DFT results

1. hexagonal La₂PdAs₂ (P6₃/mmc), neutral As-on-Pd antisite (As_Pd), 30-atom supercell: DFT (r2SCAN) mean outward shift of the defect site's first shell of neighbours 0.181 Å, largest shift of a host atom 0.181 Å
2. rhombohedral K₃Mn₂O₈ (R3̄m), neutral O vacancy defect (Vac_O) (5-fold site), 26-atom supercell: DFT (r2SCAN) mean outward shift of the defect site's first shell of neighbours 1.079 Å, largest shift of a host atom 1.080 Å
3. monoclinic strontium pyroniobate (C2/m), neutral Sr vacancy defect (Vac_Sr), 33-atom supercell: hybrid DFT (HSE06) mean outward shift of the defect site's first shell of neighbours 0.093 Å, largest shift of a host atom 0.394 Å
4. beta-UCdO₄, neutral U vacancy defect (Vac_U), 24-atom supercell: DFT-PBEsol mean outward shift of the defect site's first shell of neighbours 0.379 Å, largest shift of a host atom 0.450 Å
5. GdAl3C3 (P63/mmc), neutral C-on-Al antisite (3-fold site), 42-atom cell: DFT-PBEsol mean outward shift of the defect site's first shell of neighbours -0.450 Å, largest shift of a host atom 0.450 Å
6. kappa-Co₃AlC, neutral C vacancy defect (Vac_C), 35-atom supercell: DFT-PBEsol mean outward shift of the defect site's first shell of neighbours -0.072 Å, largest shift of a host atom 0.098 Å
7. hexagonal W₃MoS₆Te₂ (P6̄m2), neutral Mo-on-Te antisite (Mo_Te), 36-atom supercell: rev-vdW-DF2 mean outward shift of the defect site's first shell of neighbours -0.132 Å, largest shift of a host atom 0.152 Å
8. trigonal Hg₃Zn₅S₅Se₃ (P3m1), neutral Se vacancy defect (Vac_Se) (next to 4 Zn), 48-atom supercell: DFT (r2SCAN) mean outward shift of the defect site's first shell of neighbours -0.145 Å, largest shift of a host atom 0.849 Å